DFT results

| crystal | space group | functional | calculated onset above band gap [eV] | onset of direct absorption at 10 per μm [eV] | direct absorption at 589 nm [per μm] | efficiency of an ideal solar cell 0.5 μm thick by direct absorption [%] |
|---|---|---|---|---|---|---|
| CaThN2 | I41/amd | r²SCAN shifted to the HSE06 gap + SOC | 0.68 | 2.82 | 0.44 | 15.9 |